DFT results

- Pd2AsTe, film with its surfaces parallel to the (11-20) planes, thickness ≈ 8 Å, S substituted for the outermost Te: HSE theoretical band gap 0.00 eV
- (100) tetragonal K2LiScCl6 surface [I4/m, no. 87], 13.8 Å thick film: HSE theoretical smallest direct gap 4.944 eV
- hexagonal ScTi3In3 [P6_3/m, no. 176]: r2SCAN+SOC theoretical band gap 0.00 eV
- (11-20) rhombohedral CsLiTlBi surface [R3m, no. 160], 9.8 Å thick film: r2SCAN+SOC (remark: doubtful: it includes the strain energy of another functional's geometry) surface energy 0.28 J/m²
- tetragonal MnCo2Sn [P4/mmm, no. 123]: mBEEF density of states within about 0.4 eV of the Fermi level 0.650 states/eV per atom, spin polarisation near the Fermi level -6.86 %, largest spin moment on one atom 3.559 μB [experimental value: MnCo2Sn (L2_1, Fm-3m): ordered moment 4 μB (for Mn)]
- RhNiCuGa, film with its surfaces parallel to the (110) planes, thickness ≈ 8 Å, Mn substituted for the outermost Cu: HSE largest spin moment on one atom 4.291 μB
- tetragonal Ba6ZrO8 [I4/mmm, no. 139], Sr substitutional on Ba, 1 out of 12: LDA theoretical widest gap near the Fermi level 2.611 eV, theoretical gap between filled and empty levels 2.611 eV
- (100) tetragonal YAg2GaAl surface [P4/nmm, no. 129], 6.2 Å thick film: optB88-vdW work function 3.77 eV
- tetragonal TiRh2Pd [P4/mmm, no. 123]: GGA-PBEsol volume 13.9 Å³ per atom
- (110) bcc Fe surface, 5.9 Å thick film: PET-OMat-S (machine-learned potential) surface energy 2.59 J/m² [experimental value: Fe (α (bcc), Im-3m): mean surface energy 2.2 J/m²]
- (001) tetragonal PdAu4Ag4 surface [I4/mmm, no. 139], 8.0 Å thick film: r²SCAN theoretical band gap 0.00 eV
- rhombohedral In5Al2N3As4 [R3m, no. 160]: GGA-PBEsol density of states within about 0.4 eV of the Fermi level 0.085 states/eV per atom